Calculations on an unsupported ultrathin film of alpha-phase Al2O3 (corundum, R-3c) consisting of 8 cation layers parallel to (01-12) (indexed on a 4.8 × 4.8 × 13.0 Å cell, with 1 × (O added as a peroxide) on each face per 24 Å² cell) with LDA on r2SCAN+rVV10 geometries (remark: not checked against measurements) yield a surface energy (mean of both faces, relative to the crystal and free O2 at 0 K) of 2.56 J/m², an energy relative to the bulk α (corundum, R-3c) phase and free O2 at 0 K of 484.7 meV per cation, an energy change from the bare film (per O added as a peroxide, taking up O2, negative if favorable) of 0.792 eV and a magnitude of the difference between its faces' vacuum levels of 0.00 eV.

With r2SCAN on r2SCAN+rVV10 geometries, we obtain for a slab model of the monoclinic HfO2 (101) surface (P21/c, free-standing, 8 cation layers) (bare) (remark: not checked against measurements) a surface energy (mean of both faces) of 1.87 J/m², an energy relative to the bulk monoclinic (P21/c) phase of 595.3 meV per cation and a magnitude of the difference between its faces' vacuum levels of 0.01 eV.

Calculations on a slab model of the monoclinic Hf0.5Zr0.5O2 (011) surface (P21/c, free-standing, 6 cation layers) (Hf and Zr in alternate planes, bare) with one-shot HSE06 on r2SCAN+rVV10 orbitals and geometries (remark: not checked against measurements) yield a surface energy (mean of both faces) of 1.54 J/m² and an energy relative to the bulk monoclinic (P21/c) phase of 603.1 meV per cation.

With LDA on r2SCAN+rVV10 geometries, we obtain for a substrate-free ZrO2 film with a thickness of 8 cation layers, cut parallel to the (011) plane of the polar Pca21 crystal (polar axis c, with 2 H2O taken up on each face and 1 × (H⁺ taken off on the positive face and H⁺ added on the negative face) per 38 Å² cell) (remark: not checked against measurements) a surface energy (mean of both faces, relative to the crystal and free H2O at 0 K) of 0.15 J/m², an energy relative to the bulk monoclinic (P21/c) phase and free H2O at 0 K of 84.4 meV per cation and an energy of the crystal that it was cut from relative to the bulk monoclinic (P21/c) phase of 40.1 meV per cation.

With r2SCAN+rVV10//rev-vdW-DF2, we obtain for the (112) surface of tetragonal copper dialuminide (CuAl2) (I4/mcm, No. 140) (outer planes as cut: Al/Al2Cu2/Al/Al at depths of 0.0/0.7/1.3/2.1 Å, axes: 6.0 × 6.0 × 4.9 Å) (remark: not checked against measurements; in this method the crystal is unstable against its neighbouring phases) a surface energy of 1.43 J/m².

Calculations on a suspended 6-cation-layer-thick TiO2 membrane cut parallel to the (112) plane of anatase (I41/amd) (with 2 H2O taken up on each face per 29 Å² cell) with PBEsol on r2SCAN+rVV10 geometries (remark: the same calculation in r2SCAN+rVV10 missed its lab check) yield a surface energy (mean of both faces, relative to the crystal and free H2O at 0 K) of -0.38 J/m² and an energy change from the bare film (per H2O taken up, negative if favorable) of -1.143 eV.

With HSE06 on r2SCAN+rVV10 geometries, we obtain for a free-standing (100)-cut slab of CaF₂-type CeO2 (Fm-3m) containing 6 cation planes (with 4 H2O taken up on each face per 29 Å² cell) (remark: the same calculation in r2SCAN+rVV10 missed its lab check) a surface energy (mean of both faces, relative to the crystal and free H2O at 0 K) of -0.54 J/m² and an energy change from the bare film (per H2O taken up, negative if favorable) of -0.951 eV.

Calculations on a free-standing (01-11) film of 4 cation layers cut from hexagonal (P-3m1) La2O3 (indexed on a 3.9 × 3.9 × 6.1 Å cell, bare) with HSE06 on r2SCAN+rVV10 geometries (remark: not checked against measurements) yield a surface energy (mean of both faces) of 0.67 J/m², an energy relative to the bulk hexagonal (P-3m1) phase of 286.6 meV per cation and a magnitude of the difference between its faces' vacuum levels of 0.00 eV.

With RPBE//rev-vdW-DF2, we obtain for the (110) surface of tetragonal diplatinum silicide (Pt2Si) (I4/mmm, No. 139) (outer planes as cut: Si/Pt2/Si/Pt2 at depths of 0.0/1.4/2.8/4.2 Å, axes: 4.0 × 4.0 × 6.0 Å) (remark: not checked against measurements) a surface energy (at mid-range chemical potentials) of 1.55 J/m².

Calculations on the (102) surface of tetragonal niobium trialuminide (NbAl3) (I4/mmm, No. 139) (axes: 3.8 × 3.8 × 8.6 Å) with optB88-vdW//rev-vdW-DF2 (remark: not checked against measurements) yield a surface energy of 2.23 J/m².

With r2SCAN on r2SCAN+rVV10 geometries, we obtain for a free-standing β-Ga2O3 (001) slab (C2/m phase) with 4 cation layers (indexed on a 12.2 × 3.0 × 5.8 Å cell, bare) (remark: not checked against measurements; it may have no barrier to the lower form; only metastable) a surface energy (mean of both faces) of 1.83 J/m², an energy relative to the bulk β (C2/m) phase of 532.9 meV per cation and a magnitude of the difference between its faces' vacuum levels of 1.43 eV.

Calculations on a (11-20) slab in vacuum with 8 cation layers cleaved from bulk wurtzite GaN (space group P6_3mc) (bare) with r2SCAN+rVV10 (remark: not checked against measurements) yield a surface energy (mean of both faces) of 2.19 J/m², an energy relative to the bulk wurtzite (P63mc) phase of 489.2 meV per cation and a magnitude of the difference between its faces' vacuum levels of 0.00 eV.

Calculations on the (101) surface of Rh2Si (Pnma) (outer planes as cut: Rh/Rh/Rh/Si at depths of 0.0/0.2/0.4/0.7 Å, number 2 by rising energy of 2 such terminations, which differ deeper down, axes: 5.5 × 3.9 × 7.4 Å) with rev-vdW-DF2 (remark: not checked against measurements) yield a surface energy (at mid-range chemical potentials) of 2.92 J/m², a surface energy (Si-poor limit) of 2.71 J/m² and a surface energy (Si-rich limit) of 3.13 J/m².

With rev-vdW-DF2, we obtain for the (100) surface of monoclinic CuAl (C2/m, No. 12) (outer planes as cut: Al/Cu/AlCu/Cu at depths of 0.0/0.1/1.2/2.3 Å, axes: 12.1 × 4.1 × 6.9 Å) (remark: not checked against measurements) a surface energy of 1.43 J/m².

Calculations on the (734) surface of cubic molybdenum (Mo) (Im-3m, No. 229) (unreconstructed, vicinal to (211)) with RPBE on rescaled PBEsol geometries (remark: not checked against measurements) yield a surface energy of 2.80 J/m². In the lab, Mo (bcc, Im-3m) shows a mean surface energy of 2.2 J/m².

With LDA on r2SCAN+rVV10 geometries, we obtain for a (0001) slab in vacuum with 10 cation layers cleaved from bulk wurtzite AlN (space group P6_3mc) (2×2 cell, with 3 × (F⁻ added on the positive face and H⁺ added on the negative face) per 33 Å² cell) (remark: not checked against measurements) a surface energy (mean of both faces, relative to the crystal and free HF at 0 K) of -0.06 J/m², an energy relative to the bulk wurtzite (P63mc) phase and free HF at 0 K of -6.3 meV per cation and an energy change from the bare film (per pair of charges put on the faces, taking up HF, negative if favorable) of -5.421 eV.